Simulation summary

DFT (PBEsol) run on Zn2HgS2Te (space group I-4m2), at 6 GPa finished: cell volume per atom = 22.1 Å3/atom